First-principles data

* Ag8Ga (110) in No. 139, 12.1 Å slab: SG4 (remark: doubtful: it includes the strain energy of another functional's geometry) surface energy 1.14 J/m2
* Y5CS5 in No. 2, neutral C self-interstitial (C_{i}), 33-site supercell, all Δμ = 0 relative to the elemental phases: r²SCAN-L (remark: doubtful: it includes the strain energy of another functional's geometry) formation energy -0.41 eV
* ZrPt2S2Se4 in No. 156: LDA (remark: doubtful: it includes the strain energy of another functional's geometry) formation energy -0.79 eV/atom
* antimony phosphide in No. 2: r²SCAN-L density of states within about 0.2 eV of the Fermi level 0.177 states/eV per atom, mean Fermi velocity 9.538 10⁵ m/s
* TiSnS2Se2 in Cm, P substituting for S (site 3 of 3), 1 in 12: HSE06 (remark: doubtful: it includes the strain energy of another functional's geometry) substitution energy 1.67 eV
* La2O in No. 123, neutral O vacancy (VO), cell size N_atoms = 24: r²SCAN+rVV10 density of states within about 0.4 eV of the Fermi level 0.970 states/eV per atom
* GaAl2As3 (100) in No. 31, 10.0 Å slab: PET-OMAD-S (machine-learned potential) surface energy 0.74 J/m2
* MgCd2ZnSe4 in No. 156, Br incorporated on the Se sublattice (BrSe) (next to 3 Mg and 1 Zn), on 1 of 16 sublattice sites: r2SCAN lattice constant a 4.243 Å, lattice constant c 13.95 Å, mean distance from the doped site to its 4 nearest neighbours 2.802 Å, change in volume per atom 1.963 %